crystal & space group & case & functional & remark & result \\
\hline
Cd₃SnSe₄ & P4/mmm, No. 123 & neutral tin-on-cadmium antisite (Sn(Cd)) (site 2 of 2), 32-site supercell, all Δμ = 0 relative to the elemental phases & DFT-r2SCAN & - & formation energy 0.58 eV \\
In3GaAs4 & P3m1 & neutral Ga-on-In antisite (site 2 of 3), 32-atom cell, from the pure elements & DFT-PBEsol & - & formation energy -0.16 eV \\
HfZrAuAg & P4mm, No. 99 & - & DFT-r2SCAN & - & lattice constant a 3.485 Å; lattice constant c 6.459 Å; density 12.16 g/cm³; mean distance to the nearest neighbour 2.887 Å; shortest distance between two atoms 2.858 Å \\
Ni₄ZnAl₃ & P4/mmm, No. 123 & (110) face, 6.1 Å thick film & SevenNet-0 (machine-learned potential) & - & surface energy 1.26 J/m² \\
BaRhAl₆ & P4/mmm, No. 123 & neutral aluminum-on-rhodium antisite (Al(Rh)), 32-site supercell, all Δμ = 0 relative to the elemental phases & DFT (LDA) & doubtful: it includes the strain energy of another functional's geometry & formation energy 1.96 eV \\
Ag₂CuAl₄ & Imm2, No. 44 & (010) face, 7.7 Å thick film & DFT-PBEsol & doubtful: the cells may differ in a second way, such as a distortion that only some of them made, so their differences needn't come from the stated change & density of states within about 0.2 eV of the Fermi level 0.354 states/eV per atom \\
MnFe4Ni5 & P4/m & (101) surface, 8.9 Å film & MACE-MPA-0 (machine-learned potential) & - & surface energy 2.74 J/m² \\
Y₄Pd₂Ag & R3̄m, No. 166 & - & BEEF-vdW & - & density of states within about 0.2 eV of the Fermi level 0.817 states/eV per atom \\
SnTe₅ & P2/m, No. 10 & (100) face, 11.0 Å thick film & DFT-r2SCAN & - & surface energy 0.27 J/m² \\
ZnTa2N4 & Fd-3m & neutral N vacancy, 28-atom cell, from the pure elements & DFT-PBEsol & - & formation energy 2.71 eV \\
Hf₃PtCu₂Zn₃ & P6̄2m, No. 189 & cadmium atom occupying a zinc lattice site (Cd(Zn)), Cd doping level: 16.7% & AM05 & - & density of states within about 0.4 eV of the Fermi level 0.698 states/eV per atom \\
ordered In₀.₅Al₁.₅O₃ & Cm, No. 8 & - & DFT-r2SCAN & doubtful & hole mass (harmonic mean over directions) 2.184 m_e \\
Ta₄MoCr & P4/mmm, No. 123 & (110) face, 4.5 Å thick film & DFT-HSE06 & doubtful & density of states within about 0.2 eV of the Fermi level 0.693 states/eV per atom \\
La₂PdCu₃Zn₄ & P4̄m2, No. 115 & gold atom occupying a copper lattice site (Au(Cu)) (5-fold site), 1/12 substitution & DFT-HSE06 & doubtful: it relaxed to a cell whose proportions differ from the given one's by over 8% & density of states within about 0.4 eV of the Fermi level 0.533 states/eV per atom \\
Rb₂TlBr₃ & Immm, No. 71 & - & DFT-r2SCAN & - & volume 40.0 Å³ per atom \\
clinoenstatite-type magnesium metagermanate & - & platinum atom occupying a magnesium lattice site (Pt(Mg)) (site 1 of 2), 1/8 substitution & DFT-HSE06 & - & substitution energy 7.48 eV \\